formula; system; method; remark; enthalpy barrier at 298 K with respect to the free reactants on the triplet potential energy surface [kJ mol⁻¹]
gas-phase silylation Ni(acac)2 + Si2H6 → Ni(SiH3)(acac) + SiH3OC(CH3)(CHC(CH3)(O)); acac: acetylacetonate; PBE0-D3(BJ)//ωB97X-D3(BJ); "not checked against measurements; the saddle lies below the separated products; a ground state's spin is unsure"; 87.2